Simulation summary

## CsO6Te2 (space group No. 227), r2SCAN structure
LAK results
remark: its Fermi surface is small, so slight doping could change this greatly
average Fermi velocity: 6.37 ×10⁵ m/s

## NiAs-type platinum monobismuthide, r2SCAN structure
r2SCAN + SOC results
average Fermi velocity: 9.15 ×10⁵ m/s

## B4CoSc (space group No. 55), r2SCAN structure, axes c < a < b
LAK results
average Fermi velocity: 3.22 ×10⁵ m/s

## Al2Pt3Sr (space group No. 191), r2SCAN structure
hybrid DFT (HSE06) results
average Fermi velocity: 11.7 ×10⁵ m/s